First-principles data

r2SCAN+rVV10 gives an F atom (bonded to C; one of 3 alike) of intact adsorbed CF3 on bare Ru(0001) (coverage 0.99 per nm²) a r(F-C) of 1.42 angstrom and a vertical offset Δz from the highest non-H atom of the pre-adsorption surface of 2.3 angstrom.